Relaxed structures from a DFT study of an N vacancy near the interface of pseudomorphic Al0.25Ga0.75N on GaN(0001)

They can include metastable forms and reference structures, such as a clean host or a free molecule. Learned potentials proposed many of the starting structures, and made any amorphous part.

A reaction's end (Al20Ga140H2N159, charge +1), relaxed in r2SCAN:
321
Lattice="12.7344 0 0 0 11.0283 0 0 0 25.7721" pbc="T T T"
N -0.001 1.841 0.716
N 3.182 1.839 0.672
N 6.365 1.841 0.716
N 9.55 1.839 0.67
N 1.589 4.595 0.717
N 4.775 4.595 0.716
N 7.956 4.595 0.715
N 11.143 4.595 0.716
N -0.001 7.353 0.671
N 3.182 7.355 0.716
N 6.365 7.353 0.669
N 9.549 7.355 0.715
N 1.592 10.11 0.717
N 4.772 10.109 0.717
N 7.959 10.109 0.714
N 11.14 10.11 0.714
Ga 1.595 0.923 1.341
Ga 4.768 0.923 1.34
Ga 7.962 0.923 1.337
Ga 11.136 0.923 1.338
Ga 3.182 3.671 1.34
Ga 6.364 3.677 1.35
Ga 9.549 3.671 1.338
Ga 1.585 6.437 1.339
Ga 4.778 6.437 1.339
Ga 7.951 6.438 1.337
Ga 11.146 6.438 1.339
Ga 6.365 9.185 1.339
Ga 9.549 9.192 1.349
Ga 12.732 9.186 1.339
Ga 12.732 3.677 1.351
Ga 3.182 9.191 1.352
N 1.588 0.924 3.298
N 4.767 0.923 3.297
N 7.954 0.923 3.293
N 11.136 0.923 3.295
N 3.177 3.677 3.297
N 6.359 3.679 3.301
N 9.544 3.677 3.295
N 12.728 3.679 3.305
N 1.585 6.437 3.296
N 4.77 6.437 3.296
N 7.95 6.439 3.292
N 11.139 6.439 3.296
N 3.177 9.193 3.305
N 6.361 9.192 3.295
N 9.545 9.196 3.3
N 12.729 9.193 3.295
Ga 3.178 1.841 3.935
Ga 6.361 1.84 3.928
Ga 9.544 1.839 3.928
Ga 12.729 1.84 3.929
Ga 1.587 4.599 3.929
Ga 4.767 4.599 3.929
Ga 7.95 4.6 3.923
Ga 11.135 4.6 3.926
Ga 3.178 7.355 3.93
Ga 6.36 7.356 3.931
Ga 9.542 7.357 3.923
Ga 12.73 7.358 3.929
Ga 1.586 10.114 3.931
Ga 4.77 10.113 3.93
Ga 7.951 10.114 3.928
Ga 11.138 10.114 3.928
N 3.174 1.843 5.893
N 6.357 1.843 5.886
N 9.542 1.839 5.883
N 12.726 1.844 5.891
N 1.581 4.601 5.89
N 4.762 4.601 5.888
N 7.943 4.603 5.879
N 11.13 4.603 5.887
N 3.173 7.357 5.889
N 6.355 7.359 5.887
N 9.536 7.363 5.879
N 12.729 7.362 5.885
N 1.584 10.116 5.891
N 4.766 10.115 5.889
N 7.948 10.116 5.886
N 11.135 10.116 5.887
Ga 1.583 0.925 6.521
Ga 4.767 0.923 6.52
Ga 7.948 0.924 6.516
Ga 11.133 0.925 6.517
Ga 3.173 3.682 6.52
Ga 6.353 3.681 6.515
Ga 9.53 3.679 6.499
Ga 12.723 3.683 6.513
Ga 1.582 6.44 6.518
Ga 4.764 6.439 6.519
Ga 7.947 6.441 6.511
Ga 11.13 6.451 6.499
Ga 3.175 9.195 6.521
Ga 6.357 9.196 6.518
Ga 9.54 9.2 6.516
Ga 12.726 9.198 6.519
N 1.579 0.927 8.486
N 4.764 0.924 8.479
N 7.947 0.927 8.475
N 11.134 0.929 8.482
N 3.166 3.682 8.484
N 6.346 3.681 8.475
N 9.516 3.676 8.452
N 12.712 3.689 8.485
N 1.578 6.438 8.482
N 4.761 6.439 8.478
N 7.944 6.443 8.47
N 11.126 6.465 8.453
N 3.172 9.194 8.484
N 6.356 9.198 8.476
N 9.54 9.208 8.477
N 12.724 9.2 8.48
Ga 11.091 4.626 9.036
Ga 3.176 1.842 9.111
Ga 6.356 1.843 9.108
Ga 9.537 1.845 9.101
Ga 12.723 1.844 9.101
Ga 1.58 4.603 9.1
Ga 4.76 4.603 9.108
Ga 7.936 4.606 9.096
Ga 3.171 7.355 9.114
Ga 6.353 7.36 9.105
Ga 9.531 7.37 9.097
Ga 12.722 7.362 9.102
Ga 1.581 10.114 9.112
Ga 4.767 10.114 9.111
Ga 7.944 10.12 9.108
Ga 11.134 10.119 9.112
N 11.049 4.652 10.973
N 3.179 1.839 11.071
N 6.36 1.84 11.068
N 9.548 1.847 11.063
N 12.728 1.869 11.098
N 1.56 4.589 11.095
N 4.75 4.6 11.068
N 7.928 4.611 11.055
N 3.164 7.343 11.078
N 6.349 7.36 11.062
N 9.525 7.379 11.058
N 12.725 7.356 11.066
N 1.581 10.118 11.072
N 4.768 10.11 11.071
N 7.945 10.124 11.067
N 11.144 10.129 11.078
Ga 12.63 3.738 11.523
Ga 1.597 0.923 11.71
Ga 4.774 0.917 11.708
Ga 7.954 0.928 11.705
Ga 11.138 0.937 11.712
Ga 3.176 3.668 11.708
Ga 6.348 3.68 11.687
Ga 9.509 3.688 11.673
Ga 1.573 6.43 11.713
Ga 4.767 6.436 11.706
Ga 7.94 6.447 11.696
Ga 11.112 6.468 11.674
Ga 3.177 9.188 11.693
Ga 6.361 9.194 11.705
Ga 9.539 9.213 11.689
Ga 12.73 9.194 11.708
H 12.129 4.05 13.138
N 9.509 3.643 13.643
N 6.378 3.666 13.636
N 11.143 6.501 13.644
N 3.197 9.152 13.643
N 9.557 9.222 13.64
N 1.68 0.874 13.669
N 4.769 0.919 13.67
N 8.013 0.943 13.666
N 11.168 0.983 13.683
N 3.251 3.616 13.668
N 1.541 6.379 13.684
N 4.811 6.44 13.67
N 7.925 6.46 13.661
N 0.01 9.139 13.672
N 6.377 9.154 13.667
H 0.7 3.262 14.18
Ga 11.002 4.684 14.242
Al 3.222 1.812 14.285
Ga 6.386 1.831 14.287
Al 9.566 1.848 14.277
Ga 4.821 4.591 14.294
Ga 7.935 4.606 14.284
Ga 3.194 7.328 14.295
Al 12.729 7.336 14.279
Al 6.367 7.356 14.274
Ga 9.525 7.392 14.284
Ga 1.62 10.056 14.296
Ga 4.785 10.093 14.29
Ga 7.96 10.121 14.289
Ga 11.156 10.107 14.292
Ga 0.099 1.687 14.389
Ga 1.762 4.582 14.387
N 3.198 1.828 16.176
N 9.568 1.831 16.166
N 6.382 1.869 16.242
N 4.827 4.569 16.248
N 7.946 4.574 16.237
N 11.213 4.557 16.168
N 0.013 7.343 16.167
N 6.376 7.346 16.166
N 3.194 7.376 16.245
N 9.561 7.381 16.236
N 1.637 10.074 16.25
N 4.754 10.082 16.244
N 8 10.087 16.242
N 11.122 10.084 16.242
N 0.018 1.834 16.298
N 1.601 4.579 16.297
Al 0.027 3.659 16.844
Ga 9.567 3.658 16.84
Ga 11.163 6.431 16.841
Al 9.559 9.184 16.849
Ga 1.636 0.894 16.888
Ga 4.79 0.91 16.857
Ga 7.976 0.917 16.854
Ga 11.134 0.904 16.876
Ga 3.225 3.648 16.888
Al 6.388 3.668 16.853
Ga 1.599 6.446 16.878
Ga 4.796 6.429 16.86
Ga 7.961 6.433 16.852
Ga 0.009 9.175 16.859
Al 3.2 9.177 16.855
Ga 6.379 9.177 16.854
N 0.008 3.67 18.729
N 6.381 3.67 18.738
N 3.194 9.182 18.741
N 9.561 9.183 18.735
N 1.641 0.927 18.827
N 4.755 0.931 18.809
N 8.004 0.934 18.805
N 11.117 0.929 18.818
N 3.2 3.628 18.826
N 9.569 3.635 18.79
N 1.568 6.449 18.82
N 4.819 6.446 18.809
N 7.936 6.447 18.803
N 11.185 6.439 18.79
N 0.008 9.145 18.808
N 6.378 9.146 18.806
Ga 0.01 1.838 19.42
Al 3.2 1.828 19.431
Ga 6.379 1.839 19.42
Al 9.559 1.835 19.416
Ga 1.596 4.585 19.42
Ga 4.799 4.588 19.427
Ga 7.967 4.587 19.413
Ga 11.16 4.585 19.419
Al 0.006 7.345 19.418
Al 6.378 7.348 19.416
Ga 3.197 7.353 19.427
Ga 9.56 7.352 19.412
Ga 1.608 10.092 19.428
Ga 4.781 10.099 19.421
Ga 7.975 10.101 19.417
Ga 11.144 10.096 19.424
N 3.193 1.832 21.311
N 9.557 1.837 21.299
N 0.003 7.347 21.301
N 6.375 7.348 21.3
N 0.007 1.873 21.371
N 6.375 1.872 21.372
N 1.565 4.571 21.371
N 4.817 4.573 21.376
N 7.935 4.572 21.366
N 11.183 4.572 21.368
N 3.191 7.386 21.376
N 9.559 7.385 21.365
N 1.63 10.083 21.377
N 4.749 10.085 21.373
N 7.999 10.087 21.369
N 11.116 10.086 21.374
Ga 1.605 0.918 21.982
Ga 4.778 0.917 21.984
Ga 7.973 0.919 21.979
Ga 11.142 0.92 21.979
Al 0.006 3.672 21.981
Ga 3.191 3.665 21.982
Al 6.376 3.672 21.98
Ga 9.557 3.666 21.98
Ga 1.59 6.433 21.98
Ga 4.79 6.434 21.983
Ga 7.959 6.433 21.977
Ga 11.154 6.433 21.98
Ga 0.005 9.177 21.983
Al 3.191 9.186 21.984
Ga 6.374 9.179 21.979
Al 9.556 9.185 21.979
N 1.629 0.937 23.934
N 4.744 0.937 23.935
N 7.997 0.938 23.931
N 11.11 0.938 23.931
N 3.186 3.635 23.934
N 9.554 3.635 23.932
N 0.002 3.674 23.87
N 6.371 3.674 23.869
N 1.559 6.451 23.933
N 4.813 6.452 23.934
N 7.927 6.451 23.93
N 11.18 6.451 23.932
N 0.002 9.148 23.934
N 6.37 9.149 23.932
N 3.186 9.189 23.872
N 9.553 9.188 23.868
Ga 0.002 1.841 24.538
Al 3.186 1.837 24.546
Ga 6.37 1.841 24.537
Al 9.553 1.837 24.545
Ga 1.59 4.591 24.538
Ga 4.782 4.591 24.537
Ga 7.958 4.592 24.536
Ga 11.149 4.591 24.538
Al 0.002 7.35 24.546
Ga 3.186 7.355 24.538
Al 6.37 7.351 24.545
Ga 9.553 7.355 24.536
Ga 1.598 10.105 24.538
Ga 4.774 10.105 24.539
Ga 7.965 10.105 24.536
Ga 11.14 10.105 24.536

A reaction's end (Al20Ga140H2N159, charge +1), relaxed in r2SCAN:
321
Lattice="12.7344 0 0 0 11.0283 0 0 0 25.7721" pbc="T T T"
N -0.001 1.84 0.717
N 3.183 1.838 0.671
N 6.366 1.84 0.714
N 9.55 1.838 0.671
N 1.589 4.594 0.718
N 4.776 4.595 0.715
N 7.956 4.595 0.716
N 11.143 4.594 0.717
N 3.183 7.354 0.716
N 6.366 7.353 0.669
N 9.55 7.354 0.716
N 12.733 7.352 0.672
N 1.593 10.109 0.715
N 4.774 10.108 0.715
N 7.959 10.108 0.714
N 11.139 10.109 0.716
Ga 1.596 0.922 1.337
Ga 4.77 0.921 1.335
Ga 7.962 0.921 1.335
Ga 11.136 0.922 1.337
Ga 3.183 3.67 1.337
Ga 6.366 3.675 1.346
Ga 9.549 3.67 1.337
Ga 1.586 6.436 1.337
Ga 4.78 6.437 1.335
Ga 7.952 6.437 1.335
Ga 11.146 6.436 1.337
Ga 3.183 9.191 1.348
Ga 6.366 9.184 1.337
Ga 9.549 9.191 1.348
Ga 12.733 9.185 1.335
Ga -0.001 3.676 1.35
N 1.591 0.919 3.295
N 4.774 0.918 3.292
N 7.958 0.918 3.292
N 11.14 0.919 3.295
N -0.001 3.675 3.305
N 3.182 3.674 3.295
N 6.366 3.674 3.298
N 9.549 3.674 3.295
N 1.59 6.434 3.296
N 4.777 6.435 3.292
N 7.955 6.435 3.292
N 11.142 6.434 3.296
N 3.183 9.191 3.3
N 6.366 9.187 3.294
N 9.548 9.191 3.3
N 12.733 9.188 3.292
Ga -0.001 1.836 3.926
Ga 3.185 1.835 3.923
Ga 6.366 1.836 3.925
Ga 9.547 1.835 3.923
Ga 1.592 4.595 3.926
Ga 4.776 4.597 3.921
Ga 7.956 4.597 3.921
Ga 11.14 4.595 3.926
Ga 3.186 7.352 3.923
Ga 6.366 7.353 3.93
Ga 9.546 7.352 3.923
Ga 12.733 7.354 3.924
Ga 1.59 10.107 3.924
Ga 4.776 10.109 3.926
Ga 7.956 10.109 3.926
Ga 11.142 10.107 3.924
N -0.001 1.835 5.891
N 3.186 1.832 5.879
N 6.366 1.837 5.884
N 9.546 1.832 5.879
N 1.592 4.594 5.891
N 4.779 4.597 5.878
N 7.953 4.597 5.878
N 11.14 4.594 5.891
N 3.188 7.353 5.881
N 6.366 7.352 5.887
N 9.545 7.353 5.881
N 12.733 7.356 5.88
N 1.591 10.104 5.883
N 4.776 10.108 5.885
N 7.957 10.108 5.885
N 11.141 10.104 5.883
Ga 1.598 0.912 6.503
Ga 4.778 0.915 6.516
Ga 7.954 0.915 6.516
Ga 11.134 0.912 6.503
Ga -0.001 3.674 6.509
Ga 3.195 3.669 6.496
Ga 6.366 3.674 6.513
Ga 9.537 3.669 6.496
Ga 1.593 6.443 6.5
Ga 4.776 6.432 6.515
Ga 7.956 6.432 6.515
Ga 11.139 6.443 6.5
Ga 3.185 9.19 6.516
Ga 6.366 9.189 6.519
Ga 9.547 9.19 6.516
Ga 12.733 9.191 6.517
N 1.601 0.908 8.464
N 4.777 0.915 8.475
N 7.955 0.915 8.475
N 11.13 0.908 8.464
N -0.001 3.675 8.502
N 3.205 3.664 8.451
N 6.366 3.672 8.476
N 9.527 3.664 8.451
N 1.595 6.45 8.459
N 4.774 6.431 8.476
N 7.957 6.431 8.476
N 11.137 6.45 8.459
N 3.185 9.191 8.479
N 6.366 9.188 8.477
N 9.546 9.191 8.479
N 12.733 9.189 8.479
Ga -0.001 1.792 9.047
Ga 1.641 4.614 9.029
Ga 11.092 4.614 9.029
Ga 3.189 1.832 9.101
Ga 6.366 1.834 9.109
Ga 9.543 1.832 9.101
Ga 4.782 4.595 9.106
Ga 7.95 4.595 9.106
Ga 3.19 7.357 9.107
Ga 6.366 7.352 9.108
Ga 9.542 7.356 9.107
Ga 12.733 7.351 9.105
Ga 1.593 10.102 9.113
Ga 4.778 10.108 9.112
Ga 7.954 10.108 9.112
Ga 11.139 10.102 9.113
N -0.001 1.813 11.044
N 1.641 4.599 10.997
N 11.09 4.599 10.997
N 3.183 1.834 11.059
N 6.366 1.834 11.069
N 9.549 1.834 11.059
N 4.774 4.596 11.069
N 7.958 4.596 11.069
N 12.733 7.34 11.068
N 3.185 7.351 11.071
N 6.366 7.351 11.065
N 9.547 7.351 11.071
N 1.585 10.113 11.074
N 4.777 10.108 11.071
N 7.957 10.108 11.071
N 11.147 10.113 11.074
Ga -0.001 3.681 11.233
Ga 1.601 0.919 11.719
Ga 4.776 0.915 11.708
Ga 7.956 0.915 11.708
Ga 11.131 0.919 11.719
Ga 3.196 3.663 11.695
Ga 6.366 3.672 11.695
Ga 9.536 3.663 11.695
Ga 1.607 6.434 11.701
Ga 4.78 6.434 11.709
Ga 7.952 6.434 11.709
Ga 11.126 6.434 11.701
Ga 3.182 9.194 11.701
Ga 6.366 9.187 11.71
Ga 9.55 9.194 11.702
Ga 12.733 9.185 11.712
H -0.001 5.203 12.575
H -0.001 4.574 13.026
N 6.366 3.673 13.644
N 3.17 9.196 13.649
N 9.562 9.196 13.649
N 4.739 0.938 13.668
N 7.993 0.938 13.668
N 1.599 0.968 13.673
N 11.133 0.968 13.673
N 3.18 3.636 13.662
N 9.552 3.636 13.662
N 1.568 6.416 13.685
N 11.164 6.416 13.685
N 4.805 6.453 13.671
N 7.927 6.453 13.671
N 12.733 9.142 13.672
N 6.366 9.156 13.67
Al 3.18 1.831 14.282
Ga 6.366 1.834 14.292
Al 9.552 1.831 14.282
Ga -0.001 1.98 14.299
Ga 4.787 4.602 14.293
Ga 7.945 4.602 14.293
Al 12.733 7.343 14.29
Ga 3.189 7.36 14.299
Al 6.366 7.357 14.279
Ga 9.543 7.36 14.299
Ga 1.576 10.126 14.294
Ga 4.772 10.109 14.291
Ga 7.96 10.109 14.291
Ga 11.156 10.126 14.294
Ga 1.665 4.587 14.386
Ga 11.066 4.587 14.386
N 3.183 1.841 16.171
N 9.549 1.841 16.171
N 6.366 1.875 16.244
N 4.804 4.579 16.245
N 7.928 4.579 16.245
N 3.183 7.391 16.25
N 6.366 7.352 16.17
N 9.549 7.391 16.25
N 12.733 7.352 16.177
N 1.62 10.097 16.245
N 4.743 10.092 16.243
N 7.989 10.093 16.243
N 11.112 10.097 16.245
N -0.001 1.883 16.264
N 1.568 4.581 16.296
N 11.163 4.581 16.296
Ga 1.596 0.926 16.858
Ga 4.77 0.921 16.856
Ga 7.962 0.921 16.856
Ga 11.136 0.925 16.858
Al -0.001 3.672 16.878
Ga 3.203 3.657 16.883
Al 6.366 3.676 16.852
Ga 9.529 3.657 16.883
Ga 4.782 6.44 16.86
Ga 7.95 6.44 16.86
Ga 1.586 6.457 16.879
Ga 11.145 6.457 16.879
Al 3.182 9.197 16.851
Ga 6.366 9.185 16.855
Al 9.549 9.197 16.851
Ga 12.733 9.191 16.859
N 6.366 3.678 18.739
N 3.182 9.193 18.739
N 9.55 9.193 18.739
N 1.624 0.941 18.811
N 4.741 0.94 18.808
N 7.991 0.94 18.808
N 11.108 0.941 18.811
N 3.186 3.638 18.823
N 9.546 3.638 18.823
N -0.001 3.681 18.757
N 1.558 6.457 18.821
N 4.807 6.454 18.81
N 7.925 6.453 18.81
N 11.174 6.457 18.821
N 6.366 9.154 18.807
N 12.733 9.155 18.81
Ga -0.001 1.844 19.425
Al 3.184 1.836 19.424
Ga 6.366 1.846 19.419
Al 9.549 1.836 19.424
Ga 1.586 4.595 19.429
Ga 4.784 4.595 19.426
Ga 7.948 4.595 19.426
Ga 11.145 4.595 19.429
Ga 3.186 7.365 19.424
Al 6.366 7.355 19.417
Ga 9.546 7.365 19.424
Al 12.733 7.358 19.427
Ga 1.597 10.109 19.42
Ga 4.769 10.108 19.418
Ga 7.963 10.108 19.418
Ga 11.135 10.109 19.42
N 3.183 1.839 21.307
N 9.55 1.839 21.307
N 6.366 7.354 21.302
N 12.733 7.355 21.309
N -0.001 1.877 21.377
N 6.366 1.878 21.372
N 1.559 4.578 21.379
N 4.808 4.578 21.377
N 7.924 4.578 21.377
N 11.173 4.578 21.379
N 3.184 7.392 21.375
N 9.549 7.392 21.375
N 1.623 10.092 21.373
N 4.741 10.091 21.371
N 7.991 10.092 21.371
N 11.108 10.092 21.373
Ga 1.597 0.924 21.982
Ga 4.768 0.923 21.98
Ga 7.964 0.923 21.98
Ga 11.135 0.924 21.982
Al -0.001 3.677 21.983
Ga 3.183 3.669 21.983
Al 6.366 3.677 21.983
Ga 9.549 3.669 21.983
Ga 1.585 6.44 21.983
Ga 4.782 6.439 21.982
Ga 7.95 6.439 21.982
Ga 11.147 6.44 21.983
Al 3.183 9.193 21.981
Ga 6.366 9.184 21.978
Al 9.549 9.193 21.981
Ga 12.733 9.186 21.982
N 1.625 0.94 23.935
N 4.739 0.94 23.933
N 7.992 0.94 23.933
N 11.107 0.94 23.935
N 3.182 3.636 23.936
N 9.549 3.636 23.936
N -0.001 3.677 23.873
N 6.366 3.677 23.872
N 1.556 6.454 23.936
N 4.809 6.455 23.934
N 7.923 6.454 23.934
N 11.176 6.455 23.936
N 3.182 9.191 23.87
N 6.366 9.151 23.932
N 9.549 9.191 23.87
N 12.733 9.151 23.935
Ga -0.001 1.843 24.537
Al 3.183 1.838 24.546
Ga 6.366 1.843 24.535
Al 9.549 1.838 24.546
Ga 1.587 4.594 24.537
Ga 4.778 4.594 24.536
Ga 7.954 4.594 24.536
Ga 11.145 4.594 24.537
Ga 3.183 7.358 24.536
Al 6.366 7.354 24.544
Ga 9.549 7.358 24.536
Al 12.733 7.353 24.546
Ga 1.595 10.108 24.536
Ga 4.771 10.107 24.535
Ga 7.961 10.107 24.535
Ga 11.137 10.108 24.536

A reaction's end (Al20Ga140H2N159, charge +1), relaxed in r2SCAN:
321
Lattice="12.7344 0 0 0 11.0283 0 0 0 25.7721" pbc="T T T"
N 3.183 1.838 0.672
N 6.366 1.84 0.714
N 9.549 1.838 0.671
N 12.733 1.84 0.717
N 1.589 4.594 0.717
N 4.777 4.594 0.716
N 7.956 4.594 0.715
N 11.143 4.594 0.717
N -0.001 7.351 0.671
N 3.183 7.354 0.716
N 6.367 7.353 0.669
N 9.549 7.354 0.715
N 1.593 10.108 0.716
N 4.774 10.108 0.715
N 7.959 10.108 0.714
N 11.139 10.108 0.716
Ga 1.596 0.922 1.337
Ga 4.77 0.921 1.336
Ga 7.962 0.921 1.336
Ga 11.136 0.922 1.337
Ga -0.001 3.676 1.35
Ga 3.183 3.671 1.337
Ga 6.366 3.675 1.347
Ga 9.549 3.671 1.337
Ga 1.586 6.436 1.337
Ga 4.781 6.436 1.335
Ga 7.952 6.436 1.336
Ga 11.146 6.436 1.337
Ga 3.184 9.191 1.347
Ga 6.366 9.184 1.337
Ga 9.548 9.19 1.347
Ga 12.733 9.184 1.334
N 1.591 0.92 3.295
N 4.773 0.919 3.292
N 7.957 0.919 3.292
N 11.139 0.92 3.295
N 3.183 3.675 3.296
N 6.366 3.675 3.3
N 9.549 3.675 3.295
N 12.733 3.676 3.305
N 1.589 6.434 3.296
N 4.778 6.435 3.292
N 7.954 6.435 3.293
N 11.141 6.434 3.295
N 3.184 9.191 3.299
N 6.365 9.188 3.294
N 9.547 9.19 3.299
N 12.732 9.189 3.29
Ga 3.185 1.837 3.924
Ga 6.365 1.837 3.926
Ga 9.545 1.837 3.924
Ga 12.732 1.837 3.925
Ga 1.592 4.596 3.926
Ga 4.776 4.597 3.923
Ga 7.956 4.597 3.924
Ga 11.139 4.596 3.926
Ga 3.186 7.353 3.921
Ga 6.366 7.353 3.931
Ga 9.546 7.352 3.924
Ga 12.732 7.354 3.922
Ga 1.59 10.107 3.921
Ga 4.776 10.11 3.927
Ga 7.955 10.11 3.927
Ga 11.14 10.107 3.921
N 3.186 1.837 5.88
N 6.364 1.839 5.886
N 9.542 1.837 5.879
N 12.731 1.837 5.891
N 1.591 4.597 5.891
N 4.778 4.598 5.881
N 7.954 4.598 5.882
N 11.139 4.596 5.891
N 3.188 7.356 5.879
N 6.366 7.353 5.888
N 9.545 7.353 5.882
N 12.73 7.357 5.878
N 1.59 10.105 5.88
N 4.775 10.111 5.886
N 7.955 10.11 5.886
N 11.138 10.104 5.878
Ga 1.598 0.913 6.499
Ga 4.776 0.919 6.518
Ga 7.952 0.917 6.517
Ga 11.128 0.911 6.496
Ga 3.193 3.673 6.5
Ga 6.366 3.676 6.516
Ga 9.54 3.673 6.503
Ga 12.732 3.677 6.509
Ga 1.593 6.448 6.495
Ga 4.775 6.435 6.516
Ga 7.956 6.433 6.518
Ga 11.138 6.442 6.502
Ga 3.185 9.192 6.514
Ga 6.365 9.191 6.519
Ga 9.545 9.189 6.515
Ga 12.731 9.194 6.512
N 1.601 0.909 8.458
N 4.771 0.922 8.478
N 7.951 0.918 8.476
N 11.118 0.904 8.451
N 3.199 3.672 8.459
N 6.367 3.676 8.479
N 9.536 3.671 8.464
N 12.733 3.676 8.502
N 4.774 6.434 8.476
N 7.957 6.431 8.478
N 11.138 6.447 8.463
N 1.594 6.461 8.451
N 3.185 9.194 8.477
N 6.363 9.191 8.478
N 9.543 9.188 8.477
N 12.73 9.194 8.473
Ga 12.723 1.785 9.029
Ga 1.633 4.63 9.028
Ga 11.102 4.617 9.047
Ga 3.181 1.839 9.104
Ga 6.363 1.837 9.113
Ga 9.54 1.834 9.102
Ga 4.782 4.599 9.108
Ga 7.953 4.596 9.113
Ga 3.19 7.361 9.107
Ga 6.367 7.354 9.11
Ga 9.543 7.354 9.112
Ga 12.732 7.359 9.1
Ga 1.591 10.103 9.105
Ga 4.776 10.114 9.112
Ga 7.953 10.11 9.112
Ga 11.133 10.101 9.106
N 12.708 1.792 10.998
N 1.621 4.639 10.996
N 11.121 4.605 11.043
N 3.168 1.847 11.068
N 6.361 1.837 11.072
N 9.544 1.837 11.059
N 4.777 4.602 11.071
N 7.967 4.593 11.073
N 9.556 7.342 11.072
N 3.186 7.356 11.069
N 6.37 7.354 11.066
N 12.732 7.353 11.058
N 1.584 10.109 11.069
N 4.774 10.117 11.072
N 7.955 10.109 11.071
N 11.138 10.106 11.068
Ga 0.005 3.673 11.233
Ga 1.581 0.908 11.701
Ga 4.767 0.925 11.71
Ga 7.951 0.916 11.709
Ga 11.121 0.911 11.695
Ga 3.193 3.691 11.7
Ga 6.371 3.676 11.702
Ga 9.546 3.663 11.719
Ga 4.781 6.441 11.709
Ga 7.958 6.432 11.711
Ga 11.149 6.439 11.719
Ga 1.59 6.452 11.694
Ga 3.184 9.196 11.697
Ga 6.364 9.191 11.71
Ga 9.545 9.183 11.699
Ga 12.727 9.188 11.707
H 1.325 2.919 12.574
H 0.779 3.229 13.027
N 6.374 3.679 13.649
N 3.175 9.2 13.646
N 9.553 9.174 13.647
N 1.581 0.95 13.686
N 4.726 0.949 13.671
N 7.987 0.935 13.669
N 11.105 0.935 13.663
N 9.589 3.638 13.673
N 3.161 3.668 13.685
N 7.932 6.447 13.67
N 11.194 6.41 13.673
N 1.558 6.453 13.663
N 4.808 6.457 13.67
N 12.73 9.148 13.669
N 6.363 9.157 13.67
Al 3.17 1.846 14.289
Ga 6.363 1.839 14.291
Al 9.542 1.839 14.281
Ga 11.265 4.517 14.299
Ga 4.79 4.606 14.299
Ga 7.981 4.595 14.293
Ga 9.561 7.325 14.293
Al 12.728 7.348 14.283
Ga 3.197 7.367 14.294
Al 6.373 7.354 14.278
Ga 1.581 10.103 14.301
Ga 4.774 10.116 14.291
Ga 7.959 10.103 14.291
Ga 11.135 10.089 14.294
Ga 12.682 1.783 14.385
Ga 1.63 4.668 14.387
N 3.179 1.84 16.177
N 9.551 1.834 16.171
N 6.366 1.873 16.244
N 4.809 4.577 16.249
N 7.934 4.574 16.244
N 0.002 7.351 16.172
N 3.184 7.388 16.245
N 6.369 7.35 16.169
N 9.556 7.382 16.243
N 4.744 10.092 16.244
N 7.991 10.088 16.243
N 11.111 10.09 16.245
N 12.729 1.864 16.296
N 1.567 4.584 16.296
N 11.18 4.572 16.264
N 1.621 10.09 16.25
Al 9.548 9.183 16.85
Ga 1.611 0.912 16.879
Ga 4.772 0.921 16.857
Ga 7.962 0.919 16.855
Ga 11.113 0.909 16.883
Ga 3.202 3.662 16.879
Al 6.373 3.675 16.851
Ga 9.553 3.667 16.858
Al 12.729 3.678 16.878
Ga 4.786 6.438 16.86
Ga 7.955 6.434 16.855
Ga 11.149 6.433 16.859
Ga 1.586 6.461 16.884
Al 3.187 9.191 16.854
Ga 6.368 9.181 16.854
Ga 12.731 9.182 16.863
N 6.369 3.675 18.738
N 3.184 9.189 18.74
N 9.551 9.187 18.738
N 1.627 0.935 18.822
N 4.742 0.937 18.809
N 7.992 0.937 18.807
N 11.106 0.934 18.823
N 3.187 3.636 18.821
N 9.552 3.635 18.811
N 0.003 3.674 18.757
N 1.56 6.455 18.824
N 4.809 6.452 18.81
N 7.927 6.45 18.807
N 11.177 6.451 18.811
N -0.001 9.151 18.812
N 6.367 9.151 18.806
Ga 0 1.841 19.43
Al 3.187 1.835 19.427
Ga 6.368 1.844 19.419
Al 9.547 1.838 19.423
Ga 1.589 4.591 19.43
Ga 4.787 4.592 19.424
Ga 7.955 4.59 19.419
Ga 11.147 4.591 19.425
Ga 3.189 7.361 19.427
Al 6.369 7.352 19.416
Ga 9.551 7.357 19.419
Al 12.732 7.352 19.425
Ga 1.598 10.101 19.426
Ga 4.771 10.105 19.419
Ga 7.965 10.104 19.417
Ga 11.134 10.1 19.427
N 3.184 1.837 21.309
N 9.55 1.837 21.306
N -0.001 7.352 21.308
N 6.368 7.351 21.301
N 0 1.874 21.379
N 6.367 1.875 21.372
N 1.56 4.576 21.379
N 4.81 4.576 21.375
N 7.926 4.575 21.372
N 11.175 4.575 21.377
N 3.185 7.39 21.377
N 9.551 7.389 21.372
N 1.625 10.088 21.377
N 4.742 10.089 21.372
N 7.992 10.089 21.371
N 11.109 10.088 21.377
Ga 1.599 0.921 21.984
Ga 4.77 0.921 21.981
Ga 7.965 0.921 21.98
Ga 11.134 0.921 21.983
Al -0.001 3.675 21.983
Ga 3.185 3.668 21.983
Al 6.368 3.675 21.98
Ga 9.55 3.668 21.982
Ga 1.586 6.437 21.983
Ga 4.784 6.437 21.982
Ga 7.952 6.436 21.979
Ga 11.148 6.436 21.982
Ga -0.001 9.181 21.984
Al 3.185 9.19 21.983
Ga 6.367 9.181 21.978
Al 9.549 9.188 21.981
N 1.626 0.939 23.936
N 4.74 0.938 23.934
N 7.993 0.938 23.933
N 11.107 0.938 23.935
N 3.184 3.636 23.936
N 9.55 3.635 23.935
N -0.001 3.676 23.873
N 6.367 3.675 23.87
N 1.557 6.453 23.936
N 4.81 6.453 23.934
N 7.924 6.452 23.932
N 11.177 6.453 23.935
N -0.001 9.149 23.936
N 6.367 9.149 23.931
N 3.183 9.19 23.872
N 9.549 9.189 23.87
Ga -0.001 1.842 24.537
Al 3.184 1.837 24.546
Ga 6.367 1.842 24.535
Al 9.55 1.837 24.545
Ga 1.588 4.592 24.537
Ga 4.78 4.593 24.536
Ga 7.954 4.593 24.536
Ga 11.146 4.592 24.537
Al -0.001 7.351 24.546
Ga 3.184 7.356 24.537
Al 6.367 7.352 24.544
Ga 9.55 7.356 24.536
Ga 1.596 10.107 24.537
Ga 4.772 10.106 24.535
Ga 7.962 10.106 24.535
Ga 11.137 10.106 24.536
